Calculated properties

## an isolated pair of neutral Cr and Ga atoms, lowest electronic state found, relative to the separate atoms
scalar-relativistic LDA results
remark: not checked against measurements
interaction energy (0.25 Å apart): 7975.4 eV
interaction energy (0.3 Å apart): 5166.1 eV
interaction energy (0.35 Å apart): 3539.3 eV
interaction energy (0.4 Å apart): 2492.9 eV
interaction energy (0.45 Å apart): 1720.3 eV
interaction energy (0.5 Å apart): 1211.5 eV

## low quartz (silicon(IV) oxide), nearest-neighbor C_O–H_i pair, charge +1, atom: O with 2 Si at 1.61 to 1.64 Å, 2.6 Å from the defect
DFT (r2SCAN) results
Bader charge of O (ground state): -1.56 e
change in the Bader charge of O (from the perfect crystal): 0.06 e

## F_i defect in amorphous In-Ga oxide, cation ratio In:Ga = 1:2, at a site where it rests at charge -1 as a fluoride ion, with F bonded to Ga at 1.87 Å, Fermi level at the conduction band minimum, against ½F2
HISS results
remark: a learned potential made the glass; not checked against measurements; one site in one model
formation energy (charge -1): -3.69 eV

## clean W(110) surface, reaction Ru(EtCp)2 → C14H17Ru* + H* (by C-H scission; Ru(EtCp)2 = bis(ethylcyclopentadienyl)ruthenium) at a full inhibitor layer of pyridine (bound by pyridine → C5H4N* + ½ H2; 4.7 per nm²), less one molecule per cell,, 1.48 nm² cell, gas at 10 Pa
transition-state theory on rev-vdW-DF2//r2SCAN+rVV10 results
remark: not checked against measurements; the inhibitors move aside, over an unknown barrier; with estimated vibrations
Arrhenius activation energy of the reaction from the adsorbed state (250 °C): 1.06 eV
log10 of the rate constant of the reaction from the adsorbed state in s⁻¹ (250 °C): 2.4
log10 of the reverse rate constant in s⁻¹ (250 °C): 6.7
log10 of the reaction probability per collision (250 °C): -6.5

## the aqueous equilibrium [Sn(NH3)(H2O)5]²⁺ + NH3 ⇌ [Sn(NH3)2(H2O)2]²⁺ + 3 H2O
LC-ωPBE-D3(BJ)/SMD//B3LYP-D4 with no outer waters results
remark: the same calculation in ωB97M-V/SMD missed its lab check; the method's mean absolute error on like measurements is 8.8 log units
log10 of the binding constant at 25 °C: 9.3

## clean Ru(10-10) surface, (dimethylamino)trimethylsilane adsorbed, 0.92 nm² cell
RPBE//r2SCAN+rVV10 results
remark: not checked against measurements; its electronic state is in doubt; r2SCAN+rVV10's magnetism here may be an artefact
molecular adsorption energy (negative if bound): 0.16 eV

## ferroelectric lithium metaniobate, Ru_i
DD-RSH-CAM results
distance from the Ru atom to its nearest neighbour, O (charge +6): 1.86 Å
distance from the Ru atom to its nearest neighbour, O (charge +5): 1.90 Å
distance from the Ru atom to its nearest neighbour, O (charge 0): 2.04 Å

## H-transfer step from adsorbed BH3 to the Ir(111) surface, BH3* → BH2* + H*
RPBE//rev-vdW-DF2 results
remark: the saddle is mainly another motion than the bond's breaking; further bonds break past the saddle; the top lies below the separated reactants or products
activation barrier from the adsorbed reactant: 0.00 eV
energy of the transition state relative to the gas-phase reactant: -2.15 eV

## beta-trisilicon tetranitride (P6_3/m), N_Si, net spin 0 μB at charge -1 and 1 μB at charge -2
HISS results
remark: such barriers missed their lab check, and real ones can be far lower
classical capture barrier from the configuration-coordinate curves (electron capture at charge -1): 1.60 eV
Marcus capture barrier (electron capture at charge -1): 0.80 eV
classical capture barrier from the configuration-coordinate curves (hole capture at charge -2): 1.17 eV
Marcus capture barrier (hole capture at charge -2): 0.89 eV

## an O vacancy in amorphous In-Ga-Zn oxide (In:Ga:Zn = 1:2:1)
DFT (r2SCAN) results
remark: a learned potential made the glass; not checked against measurements
standard deviation over sites of the lowest single-hop barrier (charge +2, the vacancy moves): 0.36 eV

## the gas-phase ligand exchange TaCl5 + SiH2Cl2 → TaHCl4 + SiHCl3
ωB97X-D3(BJ) results
reaction entropy at 298 K and 1 bar: 9.8 J/(mol K)
zero-point contribution to the reaction enthalpy: 0.0 kJ/mol

## amorphous SiO2 network averaging 1/6 OH group per Si atom (model stoichiometry Si36O75H6), one HCl molecule, at one cell's lowest site, centred 2.8 Å from the nearest atom of the undisturbed glass, closest contact H to O 1.86 Å
rev-vdW-DF2 on r2SCAN+rVV10 geometries results
remark: not checked against measurements; the glass is a bond-switching model
solution energy (from the free gas, negative if bound): -0.40 eV

## am-InGaZnO4, Ga atom (neighbours O at 1.83, 1.83, 1.86 and 1.89 Å; nearest metal Zn at 2.92 Å; 4.07 Å from the defect) at interstitial H (charge 0; as H on metal; nearest metals Zn at 1.8 Å, Zn at 2.7 Å, Ga at 3.0 Å, Ga at 3.3 Å and Ga at 3.3 Å)
LAK on r2SCAN geometries results
remark: a learned potential made the glass; this form is never the stable one in HSE06
net s spin on the atom (in its PAW sphere): 0.000 electrons
net p spin on the atom (in its PAW sphere): 0.003 electrons
net d spin on the atom (in its PAW sphere): 0.003 electrons

## amorphous In-Ga-Zn oxide (In:Ga:Zn = 2:1:1), O atom (neighbours Ga at 1.85 Å (which has 5 O), Zn at 2.10 Å (4 O), Zn at 2.10 Å (4 O), In at 2.17 Å (6 O); 2.37 Å from the defect) at interstitial H (charge -1; as H on metal; nearest metals In at 1.8 Å, Zn at 1.9 Å, Zn at 1.9 Å, Zn at 2.3 Å and Ga at 3.2 Å)
DFT (r2SCAN) results
remark: not checked against measurements; a learned potential made the glass; usually not the lowest form at this charge; without the cell's charged background, about 0.2 eV higher per unit of positive charge; with the core hole its sign may differ
initial-state O 1s binding-energy shift (relative to its element's mean in the defect-free film): -0.13 eV
initial-state O 1s binding-energy shift (relative to the same atom without the defect): -0.57 eV

## InNi2Ti2 (P4_2/mnm), r2SCAN structure
r2SCAN + Boltzmann transport with a constant mean free path results
remark: this method missed its lab check; so anisotropic that a polycrystal's value can lie far from the mean
apparent carrier density from the size of the mean Hall coefficient at 295 K: 1.19 ×10²² cm⁻³
Hall mobility at 295 K per nm of mean free path: 3.26 cm²/(V s)

## amorphous multicomponent oxide with In, Ga and Zn cations in a mole ratio of 3:1:2, Zn atom (bonded to 4 O at 1.98 to 2.14 Å), defect-free, quenched sample 3
DFT (r2SCAN) results
remark: such values missed their lab check; a learned potential made the glass
quadrupole coupling C_Q of ⁶⁷Zn: 31.2 MHz
field-gradient asymmetry η: 0.38

## vacancy of Mo in free-standing monolayer MoS2 (2H) under 2% biaxial compression
r2SCAN+rVV10+SOC results
remark: such values missed their lab check
transition level above valence band (+1/0): -0.05 eV
transition level below conduction band (+1/0): 1.97 eV
transition level relative to the vacuum level (+1/0): -6.08 eV
transition level above valence band (0/-1): 1.09 eV
transition level below conduction band (0/-1): 0.84 eV
transition level relative to the vacuum level (0/-1): -4.94 eV

## gas-phase reaction SiBr(NMe2)3 → SiBr(NMe2)2 + NMe2
PBE0-D3(BJ) results
Si-N distance to the leaving ligand in the reactant: 1.703 Å
total Wiberg-Mayer bond order to the leaving ligand: 0.85
relaxed force constant of the bond that breaks: 427 N/m
Bader charge on the leaving ligand in the reactant: -0.77 e
electronic dissociation energy to unrelaxed fragments: 405 kJ/mol

## amorphous In-Ga-Zn oxide (In:Ga:Zn = 2:3:1), Ga atom (bonded to 4 O; 3.57 Å from the defect) at an O vacancy (charge +2; the missing O was bonded to 2 Ga and 1 Zn; nearest metals Zn at 1.6 Å, Ga at 2.4 Å, Ga at 2.7 Å, Zn at 3.5 Å and Ga at 3.5 Å)
LAK on r2SCAN geometries results
remark: such values missed their lab check; a learned potential made the glass; the sign means little, as η is near 1
quadrupole coupling C_Q of ⁷¹Ga: -19.2 MHz

## the reaction RhCl(CO)2* + B* → Rh(CO)2* + BCl* on Rh(211)
RPBE//rev-vdW-DF2 results
remark: a lower path, on which other bonds change too, may exist; the barrier may be too low, as DFT didn't follow the whole path
activation barrier from the separately adsorbed reactants: 0.93 eV

## OSiO adsorbed on Al/Ir-terminated IrAl(110)
rev-vdW-DF2 results
remark: this method missed its lab check
formation energy (against H2O(g), SiH4(g) and H2(g)): -2.69 eV

## germanium (Fd-3m), interstitial Pt at the extrinsic stacking fault on (111), charge 0, relative to its lowest site in the bulk
HSE06 on r2SCAN geometries (VASP) results
remark: not checked against measurements
site energy (1.7 Å from the fault's middle, beside 6 Ge): -0.154 eV

## gaseous GeBr2I⁻, singlet, anion of: dibromoiodogermyl radical
ωB97X-D3(BJ) results
Ge-Br distance (center to ligand): 2.439 Å
Ge-I distance: 2.649 Å
Br-Ge-Br angle: 97 degrees
smallest Br-Ge-I angle: 97 degrees
largest Br-Ge-I angle: 98 degrees

## electron-induced heterolytic dissociation AgCl(CO) → AgCl⁻ + CO⁺ in the gas phase
B2GP-PLYP-D3(BJ)//ωB97X-D3(BJ) results
remark: not checked against measurements
thermochemical threshold energy at 0 K: 13.67 eV

## gas-phase reaction Ru(CH3)Cp(CO)2 → RuCp(CO)2 + CH3
ωB97M(2)//PBE0-D3(BJ) results
remark: not checked against measurements
reaction enthalpy at 298 K: 246.1 kJ/mol

## Sr3Ti2O7 in the Ruddlesden-Popper structure with 2 substitutional Pb on the Sr sublattice per 2-formula-unit cell, lowest arrangement found, stress-free, space group P-1, the ideal Ruddlesden-Popper cell's axes a ≤ b
DFT (LDA) results
remark: not checked against measurements
lattice constant a: 3.848 Å
lattice constant b: 3.872 Å
lattice constant c: 20.245 Å
volume per formula unit: 150.73 Å³
mean bond angle at the anions that join octahedra: 172.1 degrees
largest deviation of a cell angle from 90°: 1.9 degrees

## gas-phase reaction PbI4 → PbI3 + I
ωB97M-V//PBE0-D3(BJ) results
bond dissociation enthalpy at 298 K: 140.7 kJ/mol
Gibbs energy of reaction at 298 K and 1 bar: 95 kJ/mol
Gibbs energy of reaction at 500 K and 1 bar: 62 kJ/mol
Gibbs energy of reaction at 700 K and 1 bar: 29 kJ/mol

## interstitial Ti in amorphous W4N, relaxed from the largest voids, mean over sites
DFT (r2SCAN) results
remark: a learned potential made the glass
Bader charge of Ti (at the easiest hop's saddle): 1.30 e
Bader volume of Ti (at the easiest hop's saddle): 9.5 Å³
magnetic moment of Ti (at the easiest hop's saddle): 0.0 μB
distance from Ti to its nearest atom (at the easiest hop's saddle): 2.05 Å

## monoclinic HfO2 (P21/c), interstitial F, net spin 1 μB at charge 0 and 0 μB at charge -1, in a metastable form at charge 0
HISS results
remark: such values missed their lab check
emission width at 0 K (electron capture at charge 0): 0.62 eV

## rs-GaN with 12.5% Ti and 4.17% charge-compensating vacancies on the cation sites, stress-free, one quasi-random Ga40Ti6N48 cell
DFT (LDA) results
remark: not checked against measurements
lattice constant a: 4.187 Å

## thermal ALD of Mo on Mo(110) from MoH2(EtCp)2, then O2, then NH3, doses: 10 Pa for 2 s then 100 Pa for 10 s then 100 Pa for 10 s, with 5 s purges
a mean-field microkinetic model on RPBE//rev-vdW-DF2 (worse than guessing on published processes) results
remark: this model missed its lab check; the precursor already loosens a ligand as it lands; the model has no sink for the precursor's carbon, so any that stays limits growth; saturation is unsure, as dense layers rebuild the surface
lowest temperature of the ALD window (scanned from 50 to 400 °C): 225 °C

## Nb(110) with a terrace F density of 0.8 per nm², etch step *NbF3 + *F → NbF4(g) (the Nb is an adatom, and takes F from the terrace), 1.23 nm² cell
r2SCAN+rVV10 results
remark: not checked against measurements
reaction energy (to the adsorbed products, before desorption): 0.59 eV
reaction energy (to the adsorbed product in its lowest form found): 0.09 eV